First-principles data

ZnInGaO4 (R3m), aluminum substituting for gallium (AlGa), 1 × 10²⁰ neutral defects per cm³, ordered configuration, averaged over crystal directions | r2SCAN + T-matrix and Boltzmann transport (remark: this method missed its lab check; the real, disordered material conducts heat much less well; probably a little high, from the phonon mesh) | drop in κ_lat at T = 300 K: 3.1 % | defect-induced thermal resistivity at 300 K: 1.3 m K/kW
MgO (Fm-3m), Li on Mg's site, charge -1, no free-carrier scattering, 1e20 defects/cm³ | HSE06 (partly with r2SCAN force constants) + T-matrix and Boltzmann transport (remark: the same calculation in r2SCAN missed its lab check on dopants that give free carriers; the defect's scattering is probably a little low) | drop in κ_lat at T = 300 K: 8.6 % | defect-induced thermal resistivity at 300 K: 1.7 m K/kW
β-Ga2O3 (C2/m), arsenic substituting for oxygen (AsO), 3-coordinated O site next to two Ga_tet, net charge +1, [defect] = 1x10^20 cm^-3, free-carrier scattering not included, orientational average | r2SCAN + T-matrix and Boltzmann transport (remark: this method missed its lab check on dopants that give free carriers; the defect's scattering is probably a little low; probably a little high, from the phonon mesh) | drop in κ_lat at T = 300 K: 25 % | defect-induced thermal resistivity at 300 K: 18 m K/kW
wurtzite GaN (P63mc), As on Ga's site, charge +2, no free-carrier scattering, 1e20 defects/cm³, averaged over directions | HSE06 (partly with r2SCAN force constants) + T-matrix and Boltzmann transport (remark: the same calculation in r2SCAN missed its lab check on dopants that give free carriers; the defect's scattering is probably a little low) | drop in κ_lat at T = 300 K: 26 % | defect-induced thermal resistivity at 300 K: 1.4 m K/kW
Ge-I, platinum substitutional (PtGe), 1 × 10²⁰ neutral defects per cubic centimeter | HSE06 (partly with r2SCAN force constants) + T-matrix and Boltzmann transport (remark: the same calculation in r2SCAN missed its lab check; rough, as its electronic state depends on the k-points; rough, as an atom is too loosely held to be harmonic; the force constants are rough) | drop in κ_lat at T = 300 K: 76 % | defect-induced thermal resistivity at 300 K: 48 m K/kW
4H-SiC (P63mc), Fe on C's site, 4H polytype, quasi-cubic (k) C site, neutral, Fe relaxed off the site, like an interstitial beside a vacancy, 1e20 defects/cm³, averaged over directions | r2SCAN + T-matrix and Boltzmann transport (remark: this method missed its lab check) | drop in κ_lat at T = 300 K: 65 % | defect-induced thermal resistivity at 300 K: 4.3 m K/kW
Si-I, indium substitutional (InSi), charge state -1, free-carrier scattering neglected, defect concentration 1 × 10²⁰ cm⁻³ | HSE06 (partly with r2SCAN force constants) + T-matrix and Boltzmann transport (remark: the same calculation in r2SCAN missed its lab check on dopants that give free carriers) | drop in κ_lat at T = 300 K: 56 % | defect-induced thermal resistivity at 300 K: 7.4 m K/kW
BN (F-43m), interstitial Cu, charge -1, no free-carrier scattering, 1e20 defects/cm³ | HSE06 (partly with r2SCAN force constants) + T-matrix and Boltzmann transport (remark: the same calculation in r2SCAN missed its lab check on dopants that give free carriers; the defect's scattering is probably a little low; from a small supercell, whose images affect the defect strongly) | drop in κ_lat at T = 300 K: 71 % | defect-induced thermal resistivity at 300 K: 2.8 m K/kW
wurtzite AlN (P63mc), tin substituting for aluminum (SnAl), direction-averaged, q = -1, n_def = 1e20 cm⁻³, carrier-phonon scattering not included | HSE06 (partly with r2SCAN force constants) + T-matrix and Boltzmann transport (remark: the same calculation in r2SCAN missed its lab check on dopants that give free carriers; the defect's scattering is probably a little low) | drop in κ_lat at T = 300 K: 72 % | defect-induced thermal resistivity at 300 K: 7.6 m K/kW
cubic diamond (C), titanium in an interstitial position (Ti_i), 1 × 10²⁰ neutral defects per cubic centimeter | HSE06 (partly with r2SCAN force constants) + T-matrix and Boltzmann transport (remark: the same calculation in r2SCAN missed its lab check; from a small supercell, whose images affect the defect strongly) | drop in κ_lat at T = 300 K: 79 % | defect-induced thermal resistivity at 300 K: 1.4 m K/kW
bromellite (BeO), carbon substituting for beryllium (CBe), charge state -4, off-site C (interstitial–vacancy-like), free-carrier scattering neglected, defect concentration 1×10²⁰ cm⁻³, directionally averaged | PBEsol (partly with r2SCAN force constants) + T-matrix and Boltzmann transport (remark: the same calculation in r2SCAN missed its lab check on dopants that give free carriers; the defect's scattering is probably a little low) | drop in κ_lat at T = 300 K: 74 % | defect-induced thermal resistivity at 300 K: 7.8 m K/kW
α-Al2O3 (R-3c), interstitial Zn, charge +2, no free-carrier scattering, 1e20 defects/cm³, averaged over directions | PBEsol (partly with r2SCAN force constants) + T-matrix and Boltzmann transport (remark: the same calculation in r2SCAN missed its lab check on dopants that give free carriers; the defect's scattering is probably a little low) | drop in κ_lat at T = 300 K: 26 % | defect-induced thermal resistivity at 300 K: 9.5 m K/kW
cubic GaAs, hydrogen substituting for arsenic (HAs), 1×10²⁰ cm⁻³ defects in the -2 charge state, H displaced on relaxation into an interstitial–vacancy-like pair, without phonon–carrier scattering | r2SCAN + T-matrix and Boltzmann transport (remark: this method missed its lab check on dopants that give free carriers; the defect's scattering is probably a little low; may not be converged in the phonon mesh; rough, as an atom is too loosely held to be harmonic) | drop in κ_lat at T = 300 K: 75 % | defect-induced thermal resistivity at 300 K: 72 m K/kW
zinc-blende InP (F-43m), interstitial Al, charge +3, no free-carrier scattering, 1e20 defects/cm³ | r2SCAN + T-matrix and Boltzmann transport (remark: this method missed its lab check on dopants that give free carriers; the defect's scattering is probably a little low) | drop in κ_lat at T = 300 K: 64 % | defect-induced thermal resistivity at 300 K: 28 m K/kW